Calculated properties

c-BN, Zn on B's site, net spin 2 μB at charge +1 and 1 μB at charge 0 | HSE06 + one-dimensional multiphonon theory (remark: such values missed their lab check badly, and real capture can be far faster) | direct multiphonon capture cross-section at 300 K (hole capture at charge 0): 1.2e-14 cm² | direct multiphonon capture cross-section at 150 K (hole capture at charge 0): 1.7e-14 cm² | direct multiphonon capture cross-section at 450 K (hole capture at charge 0): 9.3e-15 cm² | direct multiphonon capture coefficient at 300 K (hole capture at charge 0): 1.4e-07 cm³/s | activation energy of the capture cross-section near 300 K (hole capture at charge 0): -0.01 eV